Relaxed structures from a DFT study of B on Al's site next to Hf on Al's site in AlN (P63mc)

They can include metastable forms and reference structures, such as a clean host or a free molecule. Learned potentials proposed many of the starting structures, and made any amorphous part.

A periodic cell (Al148BHfN150, charge +1), relaxed in HSE06:
300
Lattice="15.5237 0 0 -7.7618 13.4439 0 0 0 14.9044" pbc="T T T"
Al 12.413 1.738 0.002
Al -0.001 1.798 0
Al 3.094 1.798 -0.001
Al 6.172 1.85 0.006
Al 9.37 1.795 0.007
Al 4.65 4.496 0.001
Al 10.876 4.481 0.003
Al -3.113 7.155 0.001
Al 3.113 7.159 0.002
Al 9.312 7.17 -0.001
Al -1.584 9.809 0.005
Al 1.631 9.842 0.006
Al -4.673 9.853 -0.001
Al 4.63 9.899 0.003
Al 7.75 9.865 0.001
Al -3.17 12.549 0.003
B 3.179 12.531 0.028
Al -6.245 12.55 -0.001
Al 6.169 12.57 0.009
N 3.114 12.541 1.681
N 0.002 1.796 1.896
N 3.105 1.793 1.896
N 6.208 1.795 1.897
N 9.314 1.787 1.891
N 12.421 1.787 1.892
N -1.554 4.48 1.893
N 1.551 4.484 1.895
N 4.656 4.483 1.898
N 7.765 4.478 1.894
N 10.868 4.48 1.898
N -3.106 7.169 1.898
N 0 7.177 1.893
N 3.105 7.168 1.897
N 6.209 7.173 1.893
N 9.315 7.17 1.896
N -4.658 9.859 1.897
N -1.555 9.86 1.896
N 1.56 9.858 1.892
N 4.653 9.859 1.893
N 7.761 9.861 1.896
N -6.215 12.549 1.896
N -3.107 12.547 1.896
N 0.003 12.551 1.943
N 6.211 12.555 1.897
Al 10.874 0.871 2.426
Al 4.65 11.66 2.429
Al 1.55 0.898 2.485
Al 4.651 0.899 2.492
Al 7.76 0.931 2.515
Al 13.977 0.9 2.484
Al -0.001 3.587 2.483
Al 3.102 3.588 2.485
Al 6.208 3.595 2.49
Al 9.319 3.588 2.485
Al 12.42 3.581 2.48
Al -1.552 6.272 2.481
Al 1.552 6.274 2.484
Al 4.659 6.275 2.486
Al 7.762 6.275 2.481
Al 10.865 6.273 2.486
Al -3.112 8.957 2.49
Al 0.002 8.963 2.486
Al 3.113 8.954 2.488
Al 6.209 8.965 2.48
Al 9.311 8.962 2.484
Al -4.668 11.65 2.488
Al -1.58 11.637 2.513
Al 1.608 11.645 2.461
Al 7.758 11.652 2.484
N 10.865 0.876 4.34
N 4.642 11.661 4.34
N 1.552 0.897 4.381
N 4.66 0.895 4.388
N 7.76 0.9 4.391
N 13.973 0.898 4.376
N 0 3.586 4.38
N 3.105 3.586 4.381
N 6.21 3.584 4.385
N 9.316 3.58 4.38
N 12.418 3.582 4.376
N -1.551 6.274 4.379
N 1.552 6.276 4.381
N 4.658 6.275 4.382
N 7.761 6.273 4.379
N 10.866 6.273 4.382
N -3.103 8.964 4.385
N 0.001 8.969 4.382
N 3.104 8.962 4.379
N 6.208 8.965 4.376
N 9.314 8.963 4.381
N -4.657 11.653 4.384
N -1.553 11.651 4.393
N 1.571 11.659 4.353
N 7.759 11.651 4.379
Al 12.416 1.787 4.949
Al -0.001 1.794 4.968
Al 3.102 1.794 4.969
Al 6.207 1.796 4.983
Al 9.324 1.788 4.963
Al -1.553 4.48 4.966
Al 1.551 4.482 4.968
Al 4.656 4.483 4.969
Al 7.764 4.482 4.969
Al 10.869 4.48 4.967
Al -3.104 7.168 4.969
Al 0 7.17 4.968
Al 3.105 7.169 4.969
Al 6.21 7.173 4.967
Al 9.313 7.17 4.968
Al -4.66 9.858 4.97
Al -1.553 9.855 4.98
Al 1.558 9.862 4.964
Al 4.657 9.866 4.952
Al 7.76 9.859 4.967
Al -6.214 12.549 4.969
Al -3.108 12.549 4.982
Al 0.008 12.547 4.964
Al 3.111 12.549 4.974
Al 6.204 12.548 4.95
N 12.416 1.79 6.85
N -0.003 1.792 6.866
N 3.104 1.793 6.866
N 6.214 1.79 6.88
N 9.316 1.788 6.863
N -1.554 4.481 6.864
N 1.551 4.482 6.865
N 4.657 4.482 6.866
N 7.764 4.481 6.866
N 10.867 4.479 6.865
N -3.104 7.17 6.865
N 0 7.172 6.865
N 3.104 7.173 6.867
N 6.21 7.172 6.865
N 9.314 7.17 6.865
N -4.658 9.859 6.866
N -1.551 9.862 6.878
N 1.554 9.865 6.863
N 4.657 9.863 6.851
N 7.76 9.86 6.865
N -6.212 12.548 6.866
N -3.102 12.546 6.878
N 0.004 12.546 6.866
N 3.104 12.547 6.867
N 6.206 12.548 6.85
Al 10.871 0.899 7.447
Al 13.967 0.894 7.446
Al 12.419 3.581 7.448
Al 4.658 6.276 7.45
Al 10.866 6.273 7.449
Al 3.11 8.966 7.448
Al 6.207 8.965 7.45
Al 4.663 11.649 7.445
Al 7.757 11.653 7.448
Al 1.55 0.897 7.451
Al 4.654 0.898 7.454
Al 7.768 0.892 7.463
Al -0.001 3.585 7.451
Al 3.103 3.587 7.451
Al 6.211 3.589 7.452
Al 9.316 3.584 7.45
Al -1.552 6.272 7.451
Al 1.552 6.274 7.451
Al 7.762 6.275 7.452
Al -3.108 8.96 7.451
Al 0.004 8.961 7.452
Al 9.311 8.962 7.451
Al -4.662 11.65 7.453
Al -1.547 11.654 7.464
Al 1.552 11.651 7.459
N 1.55 0.897 9.349
N 10.871 0.899 9.338
N -0.001 3.586 9.349
N 3.104 3.587 9.349
N 6.211 3.588 9.35
N 1.552 6.275 9.349
N 4.659 6.276 9.348
N 10.865 6.272 9.347
N -3.108 8.961 9.348
N 9.311 8.963 9.349
N 4.662 11.649 9.336
N 7.755 11.654 9.349
N 4.653 0.899 9.35
N 7.768 0.888 9.381
N 13.966 0.894 9.351
N 9.315 3.582 9.351
N 12.419 3.579 9.35
N -1.552 6.273 9.351
N 7.761 6.274 9.351
N 0.005 8.962 9.352
N 3.11 8.967 9.351
N 6.205 8.966 9.352
N -4.662 11.651 9.35
N -1.544 11.656 9.379
N 1.55 11.653 9.364
Al -0.003 1.793 9.932
Al 3.099 1.796 9.934
Al 6.202 1.799 9.925
Al 9.333 1.794 9.937
Al 12.417 1.789 9.944
Al -1.554 4.479 9.936
Al 1.551 4.482 9.933
Al 4.655 4.485 9.931
Al 7.764 4.483 9.935
Al 10.87 4.481 9.932
Al -3.107 7.166 9.932
Al 0 7.167 9.936
Al 3.107 7.17 9.929
Al 6.209 7.174 9.935
Al 9.314 7.17 9.933
Al -1.554 9.846 9.926
Al -4.661 9.857 9.933
Al 1.558 9.854 9.934
Al 4.66 9.868 9.944
Al 7.759 9.861 9.934
Al -6.217 12.549 9.933
Al 6.204 12.546 9.942
Al -3.116 12.552 9.927
Al 3.119 12.552 9.907
Al 0.01 12.542 9.97
N -0.004 1.794 11.83
N 3.1 1.795 11.834
N 6.199 1.802 11.823
N 9.344 1.788 11.844
N -1.557 4.478 11.837
N 1.55 4.483 11.832
N 4.654 4.485 11.829
N 7.767 4.478 11.837
N 10.871 4.481 11.83
N -3.106 7.164 11.83
N 0 7.174 11.839
N 3.106 7.169 11.827
N 6.209 7.178 11.836
N 9.314 7.17 11.832
N -1.556 9.842 11.824
N -4.66 9.858 11.833
N 1.563 9.858 11.84
N 7.759 9.862 11.833
N -6.223 12.549 11.833
N 6.195 12.546 11.849
N -3.121 12.552 11.826
N 3.126 12.553 11.784
N 12.408 1.78 11.852
N 4.655 9.883 11.854
N 0.021 12.536 11.946
Al 1.546 0.898 12.417
Al 4.648 0.901 12.413
Al 13.974 0.897 12.422
Al 7.764 0.951 12.37
Al -0.001 3.585 12.417
Al 3.102 3.589 12.417
Al 6.204 3.599 12.414
Al 9.327 3.589 12.417
Al 12.415 3.577 12.421
Al -1.554 6.271 12.418
Al 1.554 6.274 12.417
Al 4.658 6.276 12.416
Al 7.762 6.278 12.418
Al 10.865 6.271 12.416
Al -3.116 8.95 12.413
Al 0.005 8.966 12.415
Al 3.118 8.952 12.417
Al 6.207 8.973 12.422
Al 9.308 8.962 12.417
Al -4.677 11.65 12.414
Al -1.598 11.622 12.373
Al 1.651 11.638 12.401
Al 7.749 11.652 12.421
Al 10.877 0.85 12.451
Al 4.634 11.678 12.456
N 1.548 0.897 14.316
N 4.659 0.896 14.317
N 13.977 0.9 14.315
N 7.759 1.035 14.278
N 12.405 3.547 14.321
N -0.001 3.587 14.315
N 3.103 3.589 14.317
N 6.201 3.613 14.312
N 9.339 3.574 14.317
N -1.552 6.274 14.318
N 1.553 6.28 14.316
N 4.659 6.278 14.313
N 7.759 6.278 14.317
N 10.863 6.267 14.315
N -3.124 8.941 14.313
N 3.129 8.939 14.31
N 0.023 9.008 14.321
N 6.188 8.995 14.32
N 9.301 8.963 14.316
N -4.696 11.648 14.314
N -1.658 11.589 14.279
N 1.861 11.681 14.34
N 7.717 11.656 14.319
N 10.867 0.679 14.386
N 4.509 11.764 14.392
Hf 0.06 12.543 14.809
Al -1.558 4.469 14.901
Al 1.548 4.485 14.902
Al 7.769 4.483 14.9
Al 0.006 7.177 14.901
Al 6.204 7.185 14.9

A periodic cell (Al148BHfN150, net moment 1 μB), relaxed in HSE06:
300
Lattice="15.5237 0 0 -7.7618 13.4439 0 0 0 14.9044" pbc="T T T"
Al 0.006 1.791 0.002
Al 3.09 1.79 0
Al -1.547 4.481 0.006
Al 1.547 4.481 0
Al 4.644 4.484 -0.001
Al 7.706 4.555 0.017
Al -3.094 7.187 0.003
Al 0.009 7.183 -0.001
Al 3.098 7.165 0.003
Al 6.185 7.204 0.003
Al -4.657 9.862 -0.001
Al -1.543 9.854 0.003
Al 1.594 9.888 0.004
Al 4.621 9.87 0.014
Al 7.75 9.866 0.003
B 3.17 12.472 0.04
Al 6.154 12.549 0.003
N 3.122 12.519 1.704
N 0.005 1.793 1.899
N 3.106 1.792 1.899
N 6.214 1.794 1.89
N 9.342 1.804 1.927
N 12.429 1.787 1.882
N -1.549 4.483 1.903
N 1.551 4.48 1.898
N 4.655 4.48 1.898
N 7.752 4.494 1.911
N 10.87 4.494 1.894
N -3.1 7.177 1.901
N 0.002 7.172 1.897
N 3.102 7.163 1.9
N 6.203 7.175 1.902
N 9.313 7.174 1.899
N 4.654 9.844 1.905
N -4.655 9.86 1.897
N -1.547 9.861 1.899
N 1.558 9.852 1.896
N 7.76 9.858 1.899
N -6.21 12.546 1.895
N -3.097 12.548 1.892
N 6.209 12.547 1.895
N 0.012 12.554 1.886
Al 10.896 0.855 2.435
Al 4.647 11.646 2.434
Al 1.582 11.655 2.423
Al 1.554 0.894 2.485
Al 4.659 0.895 2.483
Al 7.764 0.899 2.481
Al 13.978 0.894 2.479
Al 0.001 3.584 2.486
Al 3.102 3.584 2.485
Al 6.206 3.587 2.489
Al 9.32 3.609 2.493
Al 12.419 3.581 2.472
Al -1.55 6.276 2.485
Al 1.55 6.271 2.486
Al 4.655 6.273 2.487
Al 7.758 6.286 2.493
Al 10.87 6.284 2.487
Al -3.101 8.968 2.486
Al 0.005 8.964 2.481
Al 3.104 8.953 2.487
Al 6.209 8.964 2.489
Al 9.315 8.967 2.484
Al -4.655 11.653 2.479
Al -1.543 11.654 2.478
Al 7.76 11.651 2.479
N 10.874 0.873 4.344
N 1.569 11.659 4.34
N 4.647 11.654 4.346
N 1.553 0.895 4.382
N 4.661 0.897 4.38
N 7.763 0.898 4.374
N 13.974 0.896 4.375
N 0 3.583 4.383
N 3.104 3.584 4.383
N 6.21 3.583 4.387
N 9.316 3.59 4.385
N 12.416 3.58 4.375
N -1.552 6.274 4.383
N 1.551 6.272 4.384
N 4.657 6.273 4.385
N 7.761 6.277 4.389
N 10.868 6.276 4.385
N -3.103 8.965 4.383
N 0.002 8.964 4.379
N 3.105 8.958 4.381
N 6.21 8.964 4.385
N 9.315 8.965 4.383
N -4.655 11.653 4.378
N -1.545 11.653 4.376
N 7.762 11.651 4.378
Al 9.325 1.787 4.946
Al 0 1.791 4.968
Al 3.105 1.791 4.967
Al 6.213 1.791 4.971
Al 12.417 1.785 4.954
Al -1.555 4.479 4.964
Al 1.551 4.48 4.97
Al 4.656 4.481 4.97
Al 7.763 4.483 4.973
Al 10.869 4.482 4.971
Al -3.102 7.172 4.969
Al 0 7.171 4.969
Al 3.103 7.169 4.971
Al 6.207 7.173 4.973
Al 9.315 7.173 4.971
Al -4.656 9.861 4.968
Al -1.548 9.86 4.965
Al 1.556 9.865 4.951
Al 4.655 9.863 4.954
Al 7.762 9.86 4.969
Al -6.21 12.546 4.966
Al -3.101 12.546 4.964
Al 0.012 12.547 4.951
Al 3.109 12.543 4.966
Al 6.204 12.545 4.951
N -0.003 1.79 6.866
N 3.104 1.791 6.864
N 6.213 1.789 6.87
N 9.318 1.789 6.852
N 12.415 1.788 6.856
N -1.555 4.479 6.863
N 1.55 4.48 6.868
N 4.656 4.481 6.866
N 7.765 4.48 6.872
N 10.866 4.479 6.871
N -3.104 7.17 6.866
N -0.001 7.171 6.867
N 3.103 7.171 6.869
N 6.208 7.171 6.869
N 9.314 7.171 6.868
N -4.657 9.859 6.866
N -1.55 9.859 6.864
N 1.553 9.862 6.851
N 4.655 9.861 6.855
N 7.761 9.859 6.867
N -6.211 12.545 6.865
N -3.104 12.545 6.862
N 0.005 12.547 6.854
N 3.106 12.549 6.86
N 6.206 12.545 6.852
Al 1.55 0.894 7.45
Al 4.655 0.893 7.447
Al 13.967 0.89 7.448
Al 6.209 3.586 7.45
Al -3.104 8.963 7.45
Al 0.004 8.965 7.45
Al 3.104 8.967 7.449
Al 1.554 11.648 7.445
Al 4.659 11.65 7.447
Al -1.549 11.651 7.446
Al 7.769 0.893 7.452
Al 10.864 0.897 7.454
Al -0.004 3.584 7.452
Al 3.103 3.584 7.452
Al 9.315 3.576 7.458
Al 12.42 3.58 7.45
Al -1.552 6.271 7.453
Al 1.551 6.274 7.454
Al 4.655 6.274 7.453
Al 7.761 6.275 7.453
Al 10.867 6.274 7.452
Al 6.205 8.966 7.452
Al 9.313 8.964 7.453
Al -4.658 11.651 7.452
Al 7.757 11.652 7.452
N 1.549 0.893 9.347
N 4.651 0.892 9.343
N 13.968 0.888 9.349
N 3.102 3.584 9.349
N 6.206 3.587 9.344
N 12.42 3.578 9.348
N 10.865 6.274 9.348
N -3.105 8.962 9.347
N -1.551 11.65 9.345
N 1.555 11.647 9.335
N 4.657 11.651 9.339
N 7.765 0.89 9.363
N 10.86 0.901 9.355
N -0.005 3.583 9.351
N 9.313 3.572 9.368
N -1.552 6.27 9.353
N 1.551 6.273 9.351
N 4.654 6.275 9.35
N 7.76 6.276 9.35
N 0.005 8.965 9.351
N 3.104 8.967 9.352
N 6.203 8.967 9.352
N 9.312 8.964 9.351
N -4.659 11.651 9.351
N 7.755 11.653 9.353
Al -0.004 1.789 9.932
Al 3.1 1.791 9.932
Al 6.199 1.795 9.919
Al 12.419 1.787 9.942
Al -1.557 4.477 9.945
Al 1.548 4.48 9.936
Al 4.653 4.483 9.935
Al 7.757 4.483 9.934
Al 10.872 4.482 9.932
Al -3.104 7.17 9.935
Al -0.001 7.171 9.938
Al 3.102 7.173 9.935
Al 6.205 7.174 9.936
Al 9.313 7.171 9.937
Al -4.658 9.858 9.936
Al -1.551 9.856 9.933
Al 1.555 9.865 9.947
Al 4.653 9.867 9.946
Al 7.758 9.859 9.937
Al -6.214 12.546 9.937
Al -3.104 12.545 9.934
Al 0.008 12.53 9.933
Al 3.106 12.545 9.924
Al 6.199 12.541 9.948
Al 9.314 1.782 9.975
N 0.001 1.79 11.829
N 3.096 1.792 11.829
N 6.182 1.799 11.811
N 12.433 1.779 11.84
N -1.565 4.474 11.845
N 1.546 4.481 11.833
N 4.652 4.484 11.833
N 7.757 4.488 11.827
N 10.879 4.495 11.824
N -3.102 7.174 11.831
N -0.001 7.174 11.838
N 3.101 7.172 11.832
N 6.201 7.18 11.833
N 9.312 7.173 11.835
N -4.657 9.858 11.834
N -1.551 9.853 11.829
N 4.649 9.875 11.849
N 7.758 9.859 11.835
N -6.217 12.544 11.837
N -3.101 12.543 11.836
N 0.014 12.512 11.832
N 3.109 12.551 11.797
N 9.294 1.769 11.919
N 1.559 9.875 11.852
N 6.189 12.534 11.856
Al 1.548 0.894 12.419
Al 4.642 0.895 12.415
Al 7.7 0.859 12.363
Al 13.983 0.888 12.421
Al -0.007 3.582 12.42
Al 3.099 3.585 12.417
Al 6.207 3.588 12.413
Al 9.335 3.621 12.414
Al 12.397 3.564 12.443
Al -1.554 6.271 12.422
Al 1.55 6.274 12.419
Al 4.653 6.277 12.419
Al 7.754 6.284 12.42
Al 10.87 6.286 12.418
Al -3.103 8.963 12.419
Al 0.007 8.97 12.422
Al 3.104 8.961 12.426
Al 6.2 8.973 12.423
Al 9.311 8.966 12.421
Al -4.66 11.65 12.42
Al -1.547 11.638 12.419
Al 7.75 11.648 12.426
Al 10.916 0.863 12.471
Al 1.601 11.674 12.457
Al 4.614 11.667 12.467
N 7.631 0.822 14.241
N 1.548 0.893 14.316
N 4.629 0.892 14.312
N 14 0.888 14.312
N 0 3.583 14.319
N 3.098 3.583 14.317
N 6.199 3.587 14.317
N 12.418 3.57 14.343
N 9.27 3.792 14.3
N -1.547 6.281 14.322
N 1.549 6.272 14.317
N 4.651 6.276 14.319
N 7.732 6.329 14.318
N 10.88 6.314 14.315
N 3.104 8.947 14.319
N -3.098 8.973 14.318
N 0.024 8.989 14.322
N 6.185 8.996 14.321
N 9.308 8.977 14.319
N -1.529 11.635 14.317
N -4.66 11.653 14.318
N 7.726 11.655 14.323
N 11.019 0.498 14.385
N 1.734 11.732 14.389
N 4.503 11.687 14.4
Hf 9.396 1.774 14.728
Al 12.433 1.727 14.885
Al 6.164 1.79 14.898
Al 10.884 4.532 14.899
Al 9.309 7.185 14.903
Al -6.225 12.546 14.901
Al -3.096 12.543 14.897
Al 0.037 12.515 14.9

A periodic cell (Al148BHfN150, charge -1), relaxed in HSE06:
300
Lattice="15.5237 0 0 -7.7618 13.4439 0 0 0 14.9044" pbc="T T T"
Al -0.021 1.765 0.034
Al 3.09 1.782 0.009
Al 6.199 1.785 0.005
Al -1.548 4.493 -0.001
Al 1.543 4.469 0.006
Al 4.65 4.476 0.003
Al 7.757 4.483 0.001
Al -3.105 7.174 0
Al 3.102 7.164 0.007
Al 6.206 7.168 0.007
Al 7.749 9.846 0.003
Al -4.663 9.857 0.002
Al -1.549 9.856 0.001
Al 3.158 12.45 0.005
Al -6.231 12.537 0.014
Al -3.109 12.542 0.006
Al 0.016 12.538 0.007
Al 6.166 12.498 0.048
Al 4.662 9.819 0.054
N 12.564 1.978 1.79
N 4.66 9.613 1.842
N -0.038 1.754 1.928
N 3.08 1.774 1.905
N 6.174 1.78 1.902
N 9.188 1.852 1.867
N -1.528 4.532 1.896
N 1.533 4.452 1.901
N 4.646 4.463 1.899
N 7.748 4.487 1.897
N 10.858 4.496 1.9
N 3.071 7.106 1.895
N 6.233 7.114 1.895
N -3.106 7.178 1.9
N -0.001 7.172 1.895
N 9.317 7.167 1.897
N 1.541 9.815 1.888
N 7.767 9.829 1.894
N -4.659 9.856 1.898
N -1.551 9.858 1.899
N 3.262 12.327 1.892
N -6.253 12.526 1.911
N -3.107 12.538 1.905
N 0.049 12.535 1.908
N 6.101 12.47 1.94
Al 1.516 0.878 2.494
Al 4.632 0.887 2.489
Al 7.726 0.894 2.489
Hf 11.013 0.869 2.454
Al -0.018 3.555 2.488
Al 3.092 3.572 2.484
Al 6.2 3.579 2.481
Al 9.286 3.611 2.487
Al 12.451 3.68 2.485
Al 1.536 6.247 2.484
Al -1.544 6.3 2.489
Al 4.653 6.27 2.469
Al 7.765 6.268 2.487
Al 10.863 6.288 2.486
Al 3.127 8.93 2.451
Al 6.19 8.934 2.454
Al -3.106 8.971 2.484
Al 0.002 8.955 2.484
Al 9.309 8.96 2.483
Al -4.679 11.648 2.483
Al -1.534 11.649 2.482
Al 1.626 11.583 2.48
Al 7.682 11.613 2.488
Al 13.869 0.823 2.553
B 4.668 12.454 2.742
N 4.671 11.751 4.233
N 1.558 0.897 4.395
N 4.654 0.895 4.388
N 7.756 0.904 4.391
N 0.002 3.597 4.392
N 3.102 3.583 4.385
N 6.208 3.585 4.384
N 9.307 3.602 4.39
N 12.422 3.602 4.387
N -1.552 6.286 4.389
N 1.547 6.274 4.385
N 4.656 6.273 4.374
N 7.765 6.277 4.388
N 10.869 6.28 4.386
N -3.103 8.97 4.384
N -0.001 8.969 4.384
N 3.094 8.965 4.364
N 6.226 8.96 4.366
N 9.32 8.964 4.383
N -4.658 11.653 4.383
N -1.544 11.657 4.382
N 1.576 11.664 4.381
N 7.755 11.655 4.389
N 14.005 0.939 4.457
N 10.846 0.955 4.522
Al 4.664 9.918 4.804
Al 3.108 7.181 4.948
Al 0.024 1.811 4.99
Al 3.104 1.792 4.972
Al 6.2 1.794 4.973
Al 9.275 1.828 5.015
Al 12.453 1.817 5.028
Al -1.544 4.494 4.977
Al 1.554 4.488 4.969
Al 4.653 4.486 4.961
Al 7.752 4.493 4.974
Al 10.864 4.49 4.976
Al -3.104 7.179 4.971
Al 0.005 7.178 4.969
Al 6.204 7.181 4.951
Al 9.312 7.176 4.968
Al -4.658 9.863 4.967
Al -1.549 9.864 4.967
Al 1.563 9.863 4.955
Al 7.758 9.86 4.955
Al -6.216 12.547 4.964
Al -3.104 12.546 4.966
Al 0.014 12.551 4.963
Al 3.137 12.559 4.975
Al 6.207 12.573 4.96
N 4.659 9.894 6.778
N 0.016 1.805 6.891
N 3.108 1.795 6.872
N 6.206 1.795 6.873
N 9.296 1.809 6.902
N 12.427 1.813 6.909
N -1.551 4.49 6.876
N 1.556 4.488 6.869
N 4.656 4.483 6.862
N 7.758 4.487 6.872
N 10.865 4.486 6.877
N -3.105 7.176 6.869
N 0.002 7.177 6.867
N 3.107 7.177 6.851
N 6.206 7.176 6.853
N 9.314 7.174 6.866
N -4.656 9.862 6.866
N -1.552 9.864 6.866
N 1.55 9.868 6.855
N 7.767 9.863 6.855
N -3.103 12.549 6.867
N -6.206 12.552 6.866
N 0.004 12.554 6.867
N 3.111 12.551 6.871
N 6.209 12.555 6.866
Al 10.865 0.905 7.45
Al 1.559 6.283 7.445
Al 4.656 6.28 7.437
Al 7.756 6.285 7.446
Al 0.005 8.97 7.446
Al 3.122 8.981 7.403
Al 6.195 8.981 7.404
Al 9.312 8.968 7.447
Al 1.558 11.656 7.448
Al 4.662 11.652 7.443
Al 7.762 11.654 7.439
Al 1.559 0.897 7.459
Al 4.655 0.897 7.456
Al 7.754 0.898 7.469
Al 13.982 0.902 7.457
Al 0.006 3.594 7.461
Al 3.105 3.588 7.453
Al 6.205 3.589 7.454
Al 9.308 3.598 7.472
Al 12.421 3.601 7.476
Al -1.55 6.284 7.454
Al 10.865 6.282 7.453
Al -3.104 8.969 7.452
Al -4.658 11.654 7.452
Al -1.549 11.655 7.451
N -1.552 6.28 9.35
N 1.553 6.275 9.343
N 4.656 6.272 9.336
N 7.761 6.276 9.343
N 10.866 6.28 9.349
N 0.001 8.967 9.344
N 3.109 8.966 9.313
N 6.205 8.967 9.314
N 9.314 8.965 9.344
N -1.552 11.654 9.35
N 1.554 11.656 9.347
N 4.656 11.651 9.34
N 7.764 11.653 9.337
N 1.555 0.894 9.356
N 4.656 0.895 9.355
N 7.76 0.896 9.366
N 10.866 0.899 9.354
N 13.972 0.898 9.357
N 0.002 3.59 9.356
N 3.104 3.584 9.352
N 6.207 3.585 9.352
N 9.312 3.588 9.366
N 12.419 3.592 9.371
N -3.104 8.967 9.35
N -4.657 11.653 9.351
Al 0.002 1.793 9.938
Al 3.103 1.792 9.942
Al 6.205 1.794 9.942
Al 9.318 1.791 9.948
Al 12.418 1.79 9.946
Al -1.546 4.489 9.94
Al 1.554 4.485 9.939
Al 4.655 4.485 9.936
Al 7.756 4.486 9.938
Al 10.863 4.49 9.94
Al -3.105 7.175 9.936
Al 0.004 7.174 9.931
Al 3.107 7.176 9.918
Al 6.205 7.177 9.917
Al 9.311 7.175 9.932
Al -4.66 9.861 9.936
Al -1.55 9.861 9.935
Al 1.56 9.859 9.921
Al 4.657 9.855 9.916
Al 7.755 9.86 9.921
Al -6.213 12.545 9.94
Al -3.105 12.547 9.941
Al 0.002 12.544 9.94
Al 3.108 12.549 9.937
Al 6.212 12.543 9.926
N -0.002 1.788 11.833
N 3.1 1.788 11.839
N 6.205 1.79 11.838
N -1.545 4.486 11.831
N 1.549 4.476 11.836
N 4.654 4.477 11.833
N 7.757 4.479 11.833
N 10.861 4.489 11.83
N -3.105 7.172 11.832
N 0.002 7.171 11.827
N 3.103 7.163 11.815
N 6.207 7.164 11.813
N 9.312 7.171 11.828
N 4.656 9.842 11.802
N -4.659 9.859 11.834
N -1.552 9.859 11.833
N 1.555 9.856 11.817
N 7.76 9.858 11.818
N -6.215 12.543 11.838
N -3.106 12.544 11.839
N 0.002 12.541 11.836
N 3.109 12.546 11.838
N 6.211 12.537 11.814
N 9.321 1.785 11.855
N 12.415 1.788 11.855
Al 1.545 0.891 12.431
Al 4.652 0.893 12.427
Al 7.756 0.888 12.42
Al 13.978 0.873 12.418
Al -0.002 3.576 12.428
Al 3.102 3.582 12.425
Al 6.205 3.584 12.424
Al 9.313 3.589 12.417
Al 12.42 3.599 12.4
Al -1.55 6.279 12.418
Al 1.554 6.271 12.418
Al 4.655 6.275 12.416
Al 7.756 6.276 12.416
Al 10.863 6.28 12.421
Al -3.106 8.965 12.421
Al 0.005 8.962 12.415
Al 3.107 8.955 12.412
Al 6.208 8.956 12.412
Al 9.307 8.964 12.417
Al -1.551 11.649 12.427
Al 1.558 11.642 12.421
Al 4.667 11.626 12.405
Al 7.752 11.645 12.429
Al -4.663 11.65 12.427
Al 10.87 0.881 12.457
N 1.541 0.887 14.327
N 4.647 0.89 14.322
N 7.749 0.884 14.312
N 13.974 0.856 14.306
N -0.011 3.565 14.327
N 3.098 3.575 14.321
N 6.207 3.577 14.321
N 9.315 3.589 14.31
N 12.421 3.619 14.283
N -1.552 6.282 14.312
N 1.545 6.259 14.313
N 4.655 6.264 14.312
N 7.763 6.268 14.309
N 10.865 6.28 14.317
N 3.091 8.943 14.289
N 6.225 8.942 14.287
N -3.106 8.966 14.318
N -0.004 8.959 14.309
N 9.315 8.961 14.312
N 1.56 11.638 14.319
N 4.674 11.598 14.273
N 7.748 11.644 14.328
N -4.664 11.651 14.325
N -1.549 11.651 14.326
N 10.877 0.872 14.401
Al 12.469 1.831 14.836
Al 9.282 1.8 14.894
Al 10.865 4.487 14.899
Al 0.004 7.169 14.902
Al 9.307 7.171 14.903
Al 1.561 9.837 14.902
